Simulation summary

* Sr-site-substituted SrTiO3 in the perovskite structure (1 Ba per 4 f.u.), stress-free, space group Pm: r2SCAN+rVV10 (remark: not checked against measurements; a lower form of the perovskite cell exists) effective number of neighbours coordinating strontium 11.9, maximum strontium offset with respect to its site in the ideal structure 0.08 Å, average Ti–ligand bond length 1.952 Å, shortest Ti bond length 1.897 Å, effective number of neighbours coordinating titanium 5.8, maximum titanium offset with respect to its site in the ideal structure 0.11 Å
* Sr-substituted m-phase HfO2 (P21/c) with a Sr cation fraction of 3.12% and a compensating O-vacancy fraction of 1.56%, film constrained in plane to the (001) net of the polar phase, biaxially strained by +1%, own lowest-energy orientation, alloy modeled by one Hf31SrO63 SQS: r2SCAN+rVV10 effective number of nearest neighbors of Sr 5.7, mean bond distance of Sr to its bonded neighbours 2.399 Å, effective number of nearest neighbors of Hf 6.6, mean bond distance of Hf to its bonded neighbours 2.131 Å, effective number of nearest neighbors of O 3.4, mean bond distance of O to its bonded neighbours 2.133 Å
* tetragonal (P42/nmc) HfO2 with Sr on 6.25% of the cation sites and compensating vacancies on 3.12% of the O sites, with the dopants filling adjacent cation planes in turn, normal to the polar phase's b axis, stress-free, Hf30Sr2O62 cell: r2SCAN+rVV10 (remark: the tetragonal cell is distorted, and is tetragonal only on average) effective number of nearest neighbors of Sr 8.0, mean bond distance of Sr to its bonded neighbours 2.520 Å, effective number of nearest neighbors of Hf 6.7, mean bond distance of Hf to its bonded neighbours 2.135 Å, effective number of nearest neighbors of O 3.4, mean bond distance of O to its bonded neighbours 2.141 Å
* monoclinic (P21/c) Hf0.5Zr0.5O2 with Sr on 3.12% of the cation sites and compensating vacancies on 1.56% of the O sites, clamped to the polar phase's (111) plane at +2% biaxial strain, in its own lowest orientation, one quasi-random Zr16Hf15SrO63 cell: r2SCAN+rVV10 effective number of nearest neighbors of Sr 5.8, mean bond distance of Sr to its bonded neighbours 2.415 Å, effective number of nearest neighbors of Hf 6.6, mean bond distance of Hf to its bonded neighbours 2.123 Å, effective number of nearest neighbors of Zr 6.6, mean bond distance of Zr to its bonded neighbours 2.136 Å
* Pca2₁ ZrO2 with 3.12% Sr on cation sites, compensated by vacancies on 1.56% of O sites, (111) film, in-plane biaxial strain 0%, a single quasi-random Zr31SrO63 configuration: r2SCAN+rVV10 effective number of nearest neighbors of Sr 6.3, mean bond distance of Sr to its bonded neighbours 2.444 Å, effective number of nearest neighbors of Zr 6.6, mean bond distance of Zr to its bonded neighbours 2.143 Å, effective number of nearest neighbors of O 3.3, mean bond distance of O to its bonded neighbours 2.144 Å
* Sr-doped tetragonal (P42/nmc) Hf0.5Zr0.5O2 with Sr on 6.25% of cation sites and compensating vacancies on 3.12% of O sites, film constrained in plane to the (001) net of the polar phase, biaxially strained by -2%, own lowest-energy orientation, alloy modeled by one Hf15Zr15Sr2O62 SQS: r2SCAN+rVV10 (remark: the tetragonal cell is distorted, and is tetragonal only on average) effective number of nearest neighbors of Sr 6.9, mean bond distance of Sr to its bonded neighbours 2.468 Å, effective number of nearest neighbors of Hf 6.6, mean bond distance of Hf to its bonded neighbours 2.120 Å, effective number of nearest neighbors of Zr 6.7, mean bond distance of Zr to its bonded neighbours 2.144 Å
* Sr-site-substituted SrTiO3 in the perovskite structure (3 Ba per 4 f.u.), lowest arrangement found, (001) film clamped to the lattice of SrRuO3, space group P4mm: r2SCAN+rVV10 (remark: not checked against measurements; for one orientation of the dopants) effective number of neighbours coordinating strontium 11.7, maximum strontium offset with respect to its site in the ideal structure 0.15 Å, average Ti–ligand bond length 1.943 Å, shortest Ti bond length 1.827 Å, effective number of neighbours coordinating titanium 5.4, maximum titanium offset with respect to its site in the ideal structure 0.20 Å